{"compound": "B2 NiTi", "space_group": "Pm-3m", "system": "at 16 GPa", "method": "DFT-PBEsol", "density of states within about 0.2 eV of the Fermi energy [states/eV per atom]": 1.282, "average band velocity magnitude at EF [10⁵ m/s]": 3.699}